DFT results

overall reaction CoH(PF<sub>3</sub>)<sub>4</sub>(g) + (2/3) Si<sub>3</sub>H<sub>8</sub>(g) = CoSi<sub>2</sub>(s) + 4 PF<sub>3</sub>(g) + (19/6) H<sub>2</sub>(g) | ωB97M-V with measured sublimation enthalpies and rev-vdW-DF2's formation energy of the solid (remark: this method missed its lab check) | reaction enthalpy ΔH at T = 298 K -1.13 eV
non-crystalline Ga-Zn oxide of metal composition Ga:Zn = 2:1, O atom (bonded to 3 Ga; 3.06 Å from the defect) at interstitial H (charge -1; as a hydroxyl; nearest metals Ga at 2.5 Å, Zn at 2.5 Å, Zn at 2.5 Å, Zn at 2.6 Å and Ga at 2.7 Å) | r²SCAN (remark: not checked against measurements; a learned potential made the glass; metals trap two of the electrons; includes a lasting rearrangement of the glass; without the cell's charged background, about 0.2 eV higher per unit of positive charge; with the core hole its sign may differ) | initial-state O 1s core-level binding energy shift relative to the O average in the defect-free film -0.13 eV | initial-state chemical shift of the O 1s XPS binding energy from the same atom's defect-free value -0.14 eV
(100)-oriented Si slab with a 2×1 reconstruction and every dimer atom singly terminated by F, one impact of a neutral 25 eV Xe atom, perpendicular incidence, path 1.31 Å from one Si lying 2.5 Å below the top and 0.63 Å from a second Si lying 3.9 Å below the top, slab temperature 0 K, depths referenced to the highest host atom, positive downward | r²SCAN molecular dynamics (remark: one trajectory, not a mean) | projectile kinetic energy at 1.3 fs 25.02 eV | projectile kinetic energy at 11.6 fs 24.95 eV | projectile kinetic energy at 22.3 fs 24.54 eV | projectile kinetic energy at 33.2 fs 23.41 eV | projectile kinetic energy at 44.5 fs 22.20 eV | projectile kinetic energy at 55.9 fs 21.71 eV
MgF2(110), ligand transfer F* + TiCl4 → Cl* + TiFCl3, which hands Cl to a top Mg atom (originally bonded to 5 F), 1.58 nm² cell | rev-vdW-DF2//r²SCAN+rVV10 (remark: r2SCAN+rVV10 missed its lab check on barriers; a higher saddle may lie on the way; no saddle was found; the ligand ends on another atom) | overall barrier height with desorption, max(E<sub>j</sub> − E<sub>i</sub>) for state j after state i 1.29 eV